Calculated properties

crystal, space group, case, functional, remark, result, expt.
orthorhombic AsB4P2Sb, Amm2, P = 5 GPa, DFT-PBEsol, -, cell volume per atom 13.1 Å³ per atom, -
MgCd2HgS4, I-42m, -0.5% biaxial strain in the (001) plane, DFT-PBEsol, -, lowest zone-center optical phonon frequency (negative if imaginary) 41.59 cm⁻¹, -
tetragonal CoV2, I4/mcm, -, DFT-PBEsol, -, mean density of states in a window of roughly ±0.4 eV centred on EF 1.181 states/eV per atom, -
cubic La4O, Pm-3m, -, r2SCAN+rVV10, -, E_form -1.26 eV atom⁻¹, -
orthorhombic Ag5CuHf6, Cmm2, -, vdW-DF-cx, doubtful: it includes the strain energy of another functional's geometry, E_form -0.13 eV atom⁻¹, -
orthorhombic Mo3Si4Ti3, Amm2, -, DFT-PBEsol, -, theoretical VBM–CBM gap 0.00 eV, -
In3Ga3SeS2Te3, P1, -, rVV10, -, cell volume per atom 29.1 Å³ per atom, -
CuBiZrS4, Imma, at 1 GPa, DFT (r2SCAN), without LO-TO splitting, highest phonon wavenumber at q = 0 (without LO–TO splitting) 344 cm⁻¹, -
monoclinic Br2ClNbO, C2, [100] axis strained uniaxially by -2.4%, r2SCAN+D3(BJ), -, lowest zone-center optical phonon frequency (negative if imaginary) 41.48 cm⁻¹, -
LaY2Al9, R-3m, -, DFT (r2SCAN), -, lattice parameter along the a axis 5.613 Å; c 26.33 Å; density 3.881 g/cm^3; average nearest-neighbor distance ⟨dNN⟩ 2.838 Å, -
tetragonal BeCa2N2, I4/mmm, -, DFT (r2SCAN), without LO-TO splitting, highest phonon wavenumber at q = 0 (without LO–TO splitting) 1235 cm⁻¹, -
BaPtSO6, P312, -, DFT-PBEsol, -, "lowest zone-center optical phonon frequency (negative if imaginary) 91.74 cm⁻¹; orientationally averaged electronic relative permittivity εr,∞ 4.679; n∞ (orientational average) 2.163; birefringence Δn (ne − no) -0.448", -
hexagonal CaCu4Pt, P-6m2, -, hybrid DFT (HSE06), -, cell volume per atom 15.9 Å³ per atom, -
LuZnNO, P4/mmm, -, DFT (LDA), doubtful: it includes the strain energy of another functional's geometry, E_form -1.89 eV atom⁻¹, -
rhombohedral AgBiF6Li2, R3, -, hybrid DFT (HSE06), -, theoretical minimum vertical band gap 5.434 eV, -
orthorhombic ordered Hf0.25Zr0.75O2, C222, -, DFT-PBEsol, -, E_form -3.49 eV atom⁻¹, -
BeZnSi2P4, I-4, -, DFT (r2SCAN), -, theoretical VBM–CBM gap 1.56 eV, -
CdGa2Se4, P-42m, -, AM05, doubtful, "orientationally averaged electronic relative permittivity εr,∞ 7.464; n∞ (orientational average) 2.732", CdGa2Se4 (I-4): electronic permittivity = 6.7 (in the basal plane)
K2HgSnSe4, I-42m, +3% biaxial strain in the (001) plane, DFT (r2SCAN), -, E(ε) − E(0) 7.323 meV per atom; mean in-plane stress (negative in compression) 1.265 GPa, -
Ba2IrCu, R3m, -0.75% biaxial strain in the (0001) plane, hybrid DFT (HSE06), -, mean density of states in a window of roughly ±0.2 eV centred on EF 0.370 states/eV per atom; E(ε) − E(0) 1.218 meV per atom; mean in-plane stress (negative in compression) -0.719 GPa, -
monoclinic BiGeSeTe2, C2, +1% isotropic strain within the (001) plane, DFT (LDA), without LO-TO splitting, highest phonon wavenumber at q = 0 (without LO–TO splitting) 294 cm⁻¹, -
monoclinic Al2CFe2La2, C2/m, "+1.6% biaxial strain parallel to (001), zero out-of-plane strain", DFT (r2SCAN), -, lowest zone-center optical phonon frequency (negative if imaginary) 97.17 cm⁻¹, -
Ti3Pt4, I4/mmm, -, PBEsol+DMFT, -, maximum dynamically screened moment of a d shell in the paramagnetic state 0.163 Bohr magnetons; largest instantaneous d-shell magnetic moment 1.574 Bohr magnetons; quasiparticle mass enhancement 1.132, -
Si2N2O, Cmc21, -0.5% uniaxial strain along [001], DFT-PBEsol, without LO-TO splitting, highest phonon wavenumber at q = 0 (without LO–TO splitting) 1059 cm⁻¹, -
BiPO4, Cmcm, at 4 GPa, hybrid DFT (HSE06), -, theoretical minimum vertical band gap 5.543 eV, -
hexagonal FLuSe, P-6m2, -, hybrid DFT (HSE06), -, theoretical VBM–CBM gap 2.53 eV, -
tetragonal AuBa2CoN, P4/mmm, P = 1.5 GPa, DFT (r2SCAN), without LO-TO splitting, highest phonon wavenumber at q = 0 (without LO–TO splitting) 789 cm⁻¹, -
orthorhombic AuTa2, Fmmm, lattice parameters set to Ta2Pd values, vdW-DF3-opt1, -, mean density of states in a window of roughly ±0.2 eV centred on EF 0.628 states/eV per atom; average vF 5.101 10⁵ m/s, -
monoclinic Ba2LuO6Zr, C2/m, -, PBEsol+SOC, -, theoretical VBM–CBM gap 0.00 eV, -
orthorhombic ordered In0.4Al0.6As0.6P0.4, Imm2, -, DD-r2SCANH+SOC, -, theoretical minimum vertical band gap 2.050 eV, -
tetragonal Ba2BrSb, P4/mmm, -, SOGGA, -, bulk modulus B 29 GPa, -
rhombohedral BN, -, +2% isotropic strain within the (0001) plane, PBEsol on HSE06 bands + SOC, doubtful: the result may have an error that comes from the set-up or the analysis, mean mobility of electrons over crystal directions at 300 K 286.5 cm²/Vs; mean mobility of electrons parallel to the strained plane at T = 300 K 344.5 cm²/Vs; electron mobility μe normal to the strain plane at 300 K 170.4 cm²/Vs, "unstrained BN (cubic, F-43m): electron mobility = 200 cm²/(V s) (300 K)"